Simulation summary

parallel bilayer of Bi2Te3 in AbCaB CaBcA stacking, registry given bottom first, anions in caps by rev-vdW-DF2 (remark: not checked against measurements) → ω_shear (rigid layers) 14.9 cm⁻¹, rigid-layer breathing mode frequency 18.4 cm⁻¹